compound & case & method & remark & lower limit of the common logarithm of the Ru(0001)-to-SiO$_{2}$ uptake-rate ratio at 250 °C & lower limit of the common logarithm of the Ru(0001)-to-SiO$_{2}$ uptake-rate ratio at 350 °C & log10(uptake rate on Ru(0001) / uptake rate on SiO$_{2}$) at 250 °C, upper limit & log10(uptake rate on Ru(0001) / uptake rate on SiO$_{2}$) at 350 °C, upper limit \\
\hline
bare Ru(0001) vs. a-SiO$_{2}$ (4.1 OH/nm²) & initial uptake of tricarbonyl(trimethylenemethane)ruthenium after the inhibitor butanal (100 Pa; a layer with a one-molecule gap in each cell wherever it stays), precursor partial pressure 10 Pa & transition-state theory on rev-vdW-DF2//r2SCAN+rVV10 (no better than guessing on published processes) & this method missed its lab check on sticking probabilities; first steps on ideal surfaces, not a film's selectivity; one patch of a glass that a learned potential made; the limits are for a further step that takes 1 s or no time; the reference surface relaxed to a lower form; the slab has a lower form; this approach missed its lab check on selectivity; uptake on Ru(0001) is rough & 3.8 & 3.5 & 6.1 & 7.5 \\